Simulation summary

Fe2Co3 (I4/mmm, tetragonal), F(i) defect
functional: DFT (r2SCAN)
volume that one added F atom takes up: 14.0 Å³
change of the cell's net moment with one F atom added: 0.68 μB

Hf2TaC3 (Pnma, orthorhombic), F(i) defect
functional: DFT (r2SCAN)
remark: with one C atom pushed out of its site
volume that one added F atom takes up: 14.4 Å³

Ba2Y2O5 (C2/m, monoclinic), F(i) defect
functional: DFT (r2SCAN)
volume that one added F atom takes up: 4.0 Å³
change of the cell's net moment with one F atom added: 0.02 μB

ordered CdTe0.25Se0.75 (P-43m, cubic), F(i) defect
functional: r2SCAN+rVV10
volume that one added F atom takes up: -0.5 Å³
change of the cell's net moment with one F atom added: 0.00 μB

Cd2ZnTe2Se (Cmc21, orthorhombic), F(i) defect
functional: r2SCAN+rVV10
volume that one added F atom takes up: -0.3 Å³
change of the cell's net moment with one F atom added: 0.00 μB

PbO2 (Pnma, orthorhombic), F(i) defect
functional: DFT (r2SCAN)
remark: with one O atom pushed out of its site
volume that one added F atom takes up: 17.0 Å³

HfTi2N4 (Cmcm), interstitial F
functional: DFT (r2SCAN)
remark: with one N atom pushed out of its site
volume that one added F atom takes up: 10.0 Å³

Al2GeO5 (Pnnm), interstitial F
functional: DFT (r2SCAN)
volume that one added F atom takes up: -0.3 Å³
change of the cell's net moment with one F atom added: 1 μB